Calculated properties

## Tl₃NpV₂S₆ in C2/m
r2SCAN results
average volume per atom: 22.9 Å³ per atom

## Zn₂InGa₃ in C2/m
r2SCAN results
g(EF): 0.29 per eV per atom

## RbNaCeBr₆ in P-31c
r²SCAN+rVV10 results
minimum cerium–bromine bond distance d_min: 2.79 Å
minimum sodium–bromine bond distance d_min: 2.93 Å
minimum rubidium–bromine bond distance d_min: 3.36 Å

## RbLu(CO₃)₂ in C2/c
r2SCAN results
average volume per atom: 13.1 Å³ per atom